Simulation summary

* a single Rh adatom at an A step (with a square microfacet), with Si in every second site of its edge, of Rh(111): transition-state theory on r²SCAN+rVV10 with PBEsol's prefactor (remark: this method missed its lab check on barriers; the adatom is metastable, as it's lower once it enters or rearranges the surface; the slab's magnetism may be an artefact; the added element's arrangement is assumed) intralayer hop rate per path on the terrace, 25 °C 2.1e+10 s⁻¹, intralayer hop rate per path on the terrace, 100 °C 5.3e+10 s⁻¹
* bare RuAl(110) surface, intact adsorbed OH, coverage 1.00 per nm²: r²SCAN on r²SCAN+rVV10 geometries work function Φ of the adsorbate/substrate system 4.36 eV
* splitting of chemisorbed Mo(NO) into a molybdenum adatom and adsorbed NO on Mo(110): rev-vdW-DF2 (remark: this method puts whole depositions too far uphill; a ligand is bound by another atom than usual) energy of reaction with all species adsorbed separately 0.01 eV
* reaction of adsorbed N,N'-dimethylacetamidinate with adsorbed N₂H₄ to give adsorbed N,N'-dimethylacetamidine and adsorbed NH₂NH on Ru(101̄1), HMe-amd: N,N'-dimethylacetamidine, Me-amd: N,N'-dimethylacetamidinate: optB88-vdW//rev-vdW-DF2 (remark: the same calculation in rev-vdW-DF2 missed its lab check) activation barrier from reactants adsorbed at infinite separation 0.69 eV
* vitreous HfAl₂O₅, reaction Hf-O + H2O → Hf-OH + H-O of one molecule with one Hf-O bond, at one 2 Å bond picked as typical, with the attacked Hf bonded to 7 O, and the leaving O to 1 Al and 2 Hf at angles of 103° and 121° to the bond: PBE0-D3(BJ) on r²SCAN+rVV10 geometries (remark: barely checked against measurements; a learned potential made the glass; other bonds change too; probably about 0.2 eV too low, to judge by coupled cluster on molecules; the search is unsure in glasses with a metal; the attacked bond doesn't fully break) barrier height ΔE‡ relative to the infinitely separated molecule and glass 1.17 eV, reaction barrier measured from the molecule's most stable state beside the bond 1.01 eV
* Co(CO)₃(NO)_ad on the CoSi(100) facet terminated by both Co and Si and already bearing Cl adatoms at an areal density of 6.8 nm⁻², 1.17 nm² cell: rev-vdW-DF2 (remark: the surface itself rearranges; a bond is so stretched that an adsorbate may be little more than its pieces; the layer rearranges into a higher form than its reference, and a lower one may exist) d_min(Co–Si), adsorbate Co to surface Si 2.40 Å, shortest bond from adsorbate Co to surface Co 2.53 Å, d_min(C–Co), adsorbate C to surface Co 1.78 Å, d_min(N–Si), adsorbate N to surface Si 1.85 Å, d_min(N–Co), adsorbate N to surface Co 1.87 Å, d_min(O–Si), adsorbate O to surface Si 1.72 Å
* InP (indium monophosphide) in F4̄3m, 30° Shockley partial, Burgers vector 1/6⟨112⟩, line along ⟨110⟩, glide plane (111), core structure: glide set, unreconstructed, dipole array with cores 20 Å apart: r²SCAN (remark: not checked against measurements) min. ΔV_Voronoi/V_bulk, In core -2.3 %, most positive relative deviation of an atom's Voronoi cell volume from its bulk value at the In core 16.1 %
* H-terminated Si(110) (one H per top-layer Si atom), C atom (in C2H5O2; bonded to H, 2 O and C) of reacted acetic acid (turned into C2H5O2 (with H from the slab, on Si)), coverage 0.80 per nm²: PBEsol ΔSCF on r²SCAN+rVV10 geometries (remark: not checked against measurements; other products may be lower) C 1s BE shift (reference: C attached to C and 2 O in AcOH vapor) -2.62 eV